Simulation summary

compound, symmetry, case, experiment, theory, remark, mean electron mass [m_e]
Al2SSeTe, "Cm, No. 8", -, -, r²SCAN, doubtful, 0.48
Cs2ThCl6, "Fm-3m, No. 225", -, -, HSE, -, 1.55
lead(II) iodide, -, ultrathin sheet, -, DFT-LDA, -, 0.23
N-niobium(V) oxide, "C2/m, No. 12", (001) in-plane biaxial strain of -2.4%, unstrained Nb2O5 (phase not stated): electron mass 3 m_e (density-of-states), HSE, -, 0.77
Lu8O8H7F, R3m, at 10 GPa, -, HSE, -, 0.83
LGSe, "P-4m2, No. 115", -, -, HSE, -, 0.19
ordered Mg0.2Zn0.8S0.8Te0.2, "I-4m2, No. 119", -, -, MS2, -, 0.19
LiLa2RuO6, P21/c, -, -, GGA-PBEsol, doubtful: the gap is so narrow that the bands may be inverted, 1.31
sulphur dioxide, "Aea2, No. 41", -, -, HSE06+D3, -, 2.77
Se3Te2, Cc, -, -, r2SCAN+D3(BJ), -, 0.39
Ga4Al3PAs6, "R3m, No. 160", -, -, DFT-LDA, -, 0.06
Na2CaMnP2O8, P-3m1, -, -, GGA-PBEsol, -, 1.06
ordered Cd0.4Zn0.6Te, "I-4m2, No. 119", -, -, GGA-PBEsol, -, 0.07
AuInGeSe4, I-4, on the lattice of AgInGeSe4, -, GGA-PBEsol, -, 0.05
C10H18Br2N4S2Sn, "P-1, No. 2", -2.4% uniaxial deformation along [010], -, r2SCAN+D3(BJ), "doubtful: the cells may differ in a second way, such as a distortion that only some of them made, so their differences needn't come from the stated change", 3.05
CH4N2Se, "P2_12_12, No. 18", -, -, HSE06+D3(BJ), -, 1.19
chalcopyrite CuBSe2, I-42d, at 12 GPa, -, SCAN, -, 0.40
ordered Cd0.375Hg0.125Zn0.5Se, "R3m, No. 160", under an applied pressure of 3 GPa, -, GGA-PBEsol, doubtful: the gap is so narrow that the bands may be inverted, 0.04
ordered Mg0.5Hg0.5S, "P2_1/m, No. 11", -, -, HLE16, -, 0.37
Sr2AuAsO6, "C2/m, No. 12", (010) in-plane biaxial strain of +1.5%, -, r²SCAN, -, 3.64
ordered CuZn0.5Cd0.5GaS3, "P1, No. 1", (001) in-plane biaxial strain of +1.2%, -, GGA-PBEsol, -, 0.10
manganese iodide, "C2/m, No. 12", fixed MnAt2 cell, -, r2SCAN+rVV10, -, 0.92
C5H7N11O6, "P-1, No. 2", -, -, rVV10, -, 4.31
C2Cl3N, "P2_1/c, No. 14", under an applied pressure of 1.5 GPa, -, HISS+SOC, -, 1.40
PbH4, "I-43m, No. 217", -, -, DFT-LDA, -, 1.11
delafossite ScCuO2, R-3m, +1.5% biaxial strain in the (0001) plane, -, GGA-PBEsol, -, 0.68
C5H12Cl2N4OZn, "P-1, No. 2", under an applied pressure of 3 GPa, -, mTASK, -, 3.78
ordered Hg0.4Cd0.6S0.6Se0.4, "R3m, No. 160", -, -, r²SCAN, -, 0.05
α-sodium monouranate, -, applied [010]–[100] shear of +3%, -, DFT-LDA, doubtful, 8.04
NaLiHgTe2, "I-4m2, No. 119", -, -, DFT-LDA, doubtful: the gap is so narrow that the bands may be inverted, 0.04
C4H5BrClN3, "P-1, No. 2", under an applied pressure of 1.5 GPa, -, HISS, doubtful, 3.29
arsenic(III) oxide, "R3m, No. 160", -3% uniaxial deformation along [1-100], -, GLLB-SC, -, 0.50